Na2BeSe2 (Ibam) / diffusion Monte Carlo on cohesion (with LDA's fixed nodes, against r²SCAN) / ΔE_coh (DMC − DFT) -0.03 eV per atom
Na8As2Te (Immm) / diffusion Monte Carlo on cohesion (with LDA's fixed nodes, against r²SCAN) / ΔE_coh (DMC − DFT) 0.04 eV per atom
rock-salt CaTe / diffusion Monte Carlo on cohesion (with LDA's fixed nodes, against r²SCAN+rVV10) / ΔE_coh (DMC − DFT) -0.23 eV per atom
alpha-Na2B12H12 / diffusion Monte Carlo on cohesion (with LDA's fixed nodes, against r²SCAN) / ΔE_coh (DMC − DFT) -0.07 eV per atom
Mg2TeSe (P-4m2) / diffusion Monte Carlo on cohesion (with LDA's fixed nodes, against r²SCAN) / ΔE_coh (DMC − DFT) 0.00 eV per atom
cryolite-type K3YF6 (P2_1/c) / diffusion Monte Carlo on cohesion (with LDA's fixed nodes, against r²SCAN) / ΔE_coh (DMC − DFT) 0.00 eV per atom
ScSbTe3 (R3m) / diffusion Monte Carlo on cohesion (with LDA's fixed nodes, against r²SCAN+rVV10) / ΔE_coh (DMC − DFT) -0.15 eV per atom
Al2Si2O7 (C2/c) / diffusion Monte Carlo on cohesion (with LDA's fixed nodes, against r²SCAN) / ΔE_coh (DMC − DFT) 0.03 eV per atom
α-Li3BN2 / diffusion Monte Carlo on cohesion (with LDA's fixed nodes, against r²SCAN) / ΔE_coh (DMC − DFT) 0.03 eV per atom
SrP (P-62m) / diffusion Monte Carlo on cohesion (with LDA's fixed nodes, against r²SCAN+rVV10) / ΔE_coh (DMC − DFT) -0.32 eV per atom
Ba8As5H (C2) / diffusion Monte Carlo on cohesion (with LDA's fixed nodes, against r²SCAN) / ΔE_coh (DMC − DFT) -0.07 eV per atom
Al9Si2O16(BO3) (Cm) / diffusion Monte Carlo on cohesion (with LDA's fixed nodes, against r²SCAN) / ΔE_coh (DMC − DFT) 0.00 eV per atom
SrCa2Sb2 (P-3m1) / diffusion Monte Carlo on cohesion (with LDA's fixed nodes, against r²SCAN) / ΔE_coh (DMC − DFT) -0.13 eV per atom
antifluorite Na2Te / diffusion Monte Carlo on cohesion (with LDA's fixed nodes, against r²SCAN+rVV10) / ΔE_coh (DMC − DFT) 0.01 eV per atom
Li2SiO3 (Cmc21) / diffusion Monte Carlo on cohesion (with LDA's fixed nodes, against r²SCAN) / ΔE_coh (DMC − DFT) 0.06 eV per atom
Sr2SiS4 (P2_1/m) / diffusion Monte Carlo on cohesion (with LDA's fixed nodes, against r²SCAN) / ΔE_coh (DMC − DFT) -0.03 eV per atom